DFT results

r2SCAN predicts that the point defect H_i in CoNi5 (space group P4/mmm) has a binding energy Eb of one inserted H atom of -0.21 eV and a change in cell volume induced by one extra hydrogen atom of 2.1 Å3.
r2SCAN+rVV10 predicts that Ba3SnS (space group Pnma) has an average volume per atom of 41.4 Å³ per atom.
HSE06 predicts that SrSn2Se5 (space group Cmcm) has a theoretical electronic band gap of 0.69 eV.
r2SCAN gives NiGe (nickel germanide) (space group Pm-3m) a net magnetic moment μ of 0.00 μB per atom.